First-principles data

crystal, space group, case, theory, remark, result
orthorhombic NbPF, "Cmmm, #65", under uniaxial strain of -2.4% in the [010] direction, DFT-PBEsol, doubtful, energy relative to the unstrained cell 10.04 meV/atom
cubic perovskite BaTiO3, -, (001)-plane biaxial strain: +2.4%, DFT-r2SCAN, -, "energy relative to the unstrained cell 14.13 meV/atom; mean in-plane stress, positive in tension 7.381 GPa"
Ta2WRu, P4/mmm, +1.5% uniaxial strain along [110], PET-OMat-S (machine-learned potential), -, "energy relative to the unstrained cell 3.038 meV/atom; uniaxial stress, positive in tension 3.947 GPa"
rutile SnO2, -, under uniaxial strain of -0.75% in the [001] direction, rigid-ion Morse (force field), -, "energy relative to the unstrained cell 0.751 meV/atom; uniaxial stress, positive in tension -2.659 GPa"